Simulation summary

When ZB AlN containing 4.17% lithium and 4.17% vanadium (cation basis) (zero stress, one Al$_{44}$Li$_{2}$V$_{2}$N$_{48}$ special quasirandom structure (SQS)) is calculated with DFT-LDA (remark: not checked against measurements; a structure has almost no gap, so the k-mesh may be too coarse), the relative energy with respect to the wurtzite phase is 74.3 meV per formula unit. When the aqueous cleavage of the Si-Si bond of SiH3-SiH3 (a cluster model of silicon) by HF with acetic acid (3 additional explicit water molecules, 1 M preassociated etchant, direct pathway without adduct formation) is calculated with r2SCAN-D4/SMD//B3LYP-D4 (remark: this method missed its lab check), the reactant-complex free energy at 25 °C, referenced to the free reactants is 29.2 kJ mol⁻¹, the free energy of activation (ΔG‡) measured from the separate reactants for Si-Si bond rupture accompanied by Si-F bond formation and 4 hydrogen transfers at 25 °C is 105.3 kJ mol⁻¹ and the relative free energy of the product complex (PC) at 25 °C, with the sum of the isolated reactants set to zero is -46.2 kJ mol⁻¹. We ran r2SCAN+rVV10 on Ru_3 on clean rutile TiO$_{2}$(110) (non-reacted adsorption configuration) (remark: this method missed its lab check; depends on the slab's thickness) and found that its energy of the heaped or upright form less the flat-lying form is 0.38 eV. We ran r2SCAN-D4//ωB97X-D3(BJ) on the dissociative attachment process e + HfOCl → O⁻ + HfCl in the gas phase (remark: not checked against measurements) and found that its thermochemical reaction threshold ΔE(0 K) is 6.40 eV. When the phosphorus–platinum neutral-atom pair in isolation (lowest-energy electronic solution found, vs. two non-interacting atoms) is calculated with scalar-relativistic PBE0 (remark: not checked against measurements; lacks spin-orbit coupling, which matters here), the interatomic potential energy U(r) at r = 1.6 Å is 1.826 eV, the interatomic potential energy U(r) at r = 1.8 Å is -2.722 eV and the interatomic potential energy U(r) at r = 2 Å is -3.796 eV. We ran r2SCAN+rVV10 on an O atom (in O2; bonded to O, and to 2 Ir of the surface) of reacted O3 (split into O2 (on Ir) and O (on Ir)) on bare Ir(111) slab (adsorbed at an areal density of 0.98/nm²) (remark: other products may be lower) and found that its O-O bond distance is 1.44 angstrom, its minimum adsorbate–substrate bond length d(O–Ir) is 2.12 angstrom, its maximum O–Ir bond distance to the substrate is 2.13 angstrom and its vertical distance above the highest heavy atom of the adsorbate-free surface is 1.7 angstrom. We ran rev-vdW-DF2 on MoH2 adsorbed on Si-terminated Mo5Si3(110) (remark: this method missed its lab check) and found that its formation energy relative to Mo(s) and H$_{2}$(g) is 0.53 eV. We ran hybrid DFT (HSE06) on a Si dangling bond (backed by two N and one O) with added F near the interface of Si4O5N2 on Si(001) (1.9 Å from interface 1 on the amorphous Si$_{4}$O$_{5}$N$_{2}$ side) (remark: one site in one model; the site was built around H, so may be tight; a lower structure may be missing; not checked against measurements) and found that its energy change on passivation, with atoms exchanged with F$_{2}$ molecules and the Fermi level at the centre of the silicon band gap (negative if energy is released) is -5.34 eV and its E(products) − E(reactants) for passivation by HF yielding 1/2 H$_{2}$, with ε$_{F}$ at silicon midgap is -2.43 eV. We ran PBEsol (partly with r2SCAN force constants) + T-matrix and Boltzmann transport on substitutional Sb on the Ga site (Sb$_{\mathrm{Ga}}$) in monoclinic Ga$_{2}$O$_{3}$ (octahedral Ga site, neutral charge state, defect concentration 1 × 10²⁰ cm⁻³) (remark: the same calculation in r2SCAN missed its lab check) and found that its ⟨τ$_{ph}$-def⁻¹⟩ at 1.5 THz is 100 ns⁻¹, its ⟨τ$_{ph}$-def⁻¹⟩ at 2 THz is 43 ns⁻¹, its ⟨τ$_{ph}$-def⁻¹⟩ at 3 THz is 93 ns⁻¹, its ⟨τ$_{ph}$-def⁻¹⟩ at 4 THz is 78 ns⁻¹ and its ⟨τ$_{ph}$-def⁻¹⟩ at 6 THz is 75 ns⁻¹. When an O atom (bonded to 1 In, 1 Ga and 2 Zn; to 2 In, 1 Ga and 1 Zn without the defect; 3.74 Å from the defect) at interstitial H (charge -1; as a hydroxyl; nearest metals Ga at 2.5 Å, Zn at 2.6 Å, Zn at 2.7 Å, In at 2.7 Å and Zn at 2.8 Å) in amorphous InGaZnO$_{4}$ generated with a cooling rate of 270 K/ps is calculated with DFT (r2SCAN) (remark: such values missed their lab check; a learned potential made the glass; it may ionize in a larger cell; metals trap two of the electrons, and in HSE06 such forms are almost never as stable as charge +1; includes a lasting rearrangement of the glass), the ¹⁷O quadrupole coupling constant (C_Q) is -2.97 MHz and the EFG asymmetry parameter η is 0.85. We ran RPBE//r2SCAN+rVV10 on the etch step (*O)3SiF + H2O(g) → (*O)2SiF(OH) + *OH (H2O breaking the Si-O back bond) on α-cristobalite SiO$_{2}$(101) with 4.9 Q3 silanols per nm² (cell area 1.63 nm²) (remark: not checked against measurements) and found that its adsorption energy before reaction (negative if bound) is -0.34 eV, its reaction energy ΔE$_{r}$ from the isolated reactants to the product is 1.11 eV and its reaction energy ΔE = E(product) − E(separated reactants), most favorable site found is 0.29 eV. When the gas-phase reaction Ti(N(CH3)2)4 + SiH(NH2)3 → TiH(N(CH3)2)3 + Si(NH2)3(N(CH3)2) (second reactant: a molecular model of a hydride on nitride; surface modeled: silicon nitride) is calculated with transition-state theory with Eckart tunneling on r2SCAN-D4//ωB97X-D3(BJ) (remark: not checked against measurements), the log₁₀ of the rate coefficient in cm³ molecule⁻¹ s⁻¹ at 100 °C in the high-pressure limit is -24.7, the log₁₀ of the rate coefficient in cm³ molecule⁻¹ s⁻¹ at 200 °C in the high-pressure limit is -22.9, the log₁₀ of the rate coefficient in cm³ molecule⁻¹ s⁻¹ at 300 °C in the high-pressure limit is -21.7 and the log₁₀ of the rate coefficient in cm³ molecule⁻¹ s⁻¹ at 400 °C in the high-pressure limit is -20.8. We ran r2SCAN+rVV10 on initially bare m-HfO$_{2}$(-111) after substitution of 1.5 O/nm² by 2 Cl per O removed (cell area 1.31 nm²) (remark: from a provisional projection) and found that its ⟨ICOHP⟩ of Cl–Hf bonds, added Cl bound to 2 Hf is -3.00 eV and its ICOBI-derived mean bond order of Cl–Hf bonds formed by added Cl having 2 Hf in the first coordination shell is 0.45. When Al$_{3}$Sc (Pm-3m) (L1_2 phase, under uniaxial tensile stress along [100]) is calculated with DFT (r2SCAN) (remark: not checked against measurements; approximate; only a few wavevectors were tested), the σ$_{true}$ at first loss of stability (by phonon softening) is 15.3 GPa and the engineering strain at which the crystal first becomes unstable in tension is 13.1 %. We ran HSE06 on r2SCAN geometries on an O vacancy (charge +1; the missing O was bonded to 3 Ga; nearest metals Ga at 1.9 Å, Ga at 2.1 Å, Ga at 2.3 Å, Ga at 3.3 Å and In at 3.4 Å) in amorphous In-Ga-O with In:Ga = 1:1 (remark: not checked against measurements; a learned potential made the glass; the structure isn't a minimum in HSE06; it may ionize in a larger cell; this form is never the stable one in HSE06) and found that its standard deviation of the full EPR spectrum due to In, Ga and H hyperfine splittings is 70.5 mT, its rms width of the whole ESR spectrum from In, Ga and H hyperfine coupling with the dominant nucleus omitted is 22.6 mT and its spin participation number divided by the number of atoms in the cell (N ≈ 180) is 0.039. When SiCl2 adsorbed on Si/Ti-terminated C54-TiSi2(131) (axes a < b < c) is calculated with rev-vdW-DF2 (remark: this method missed its lab check; some starts fell apart, so it may be short-lived), the adsorption energy ΔE$_{ads}$ (exothermic negative) is -3.43 eV and the energy of formation from HCl(g), SiH$_{4}$(g) and H$_{2}$(g) is -3.62 eV.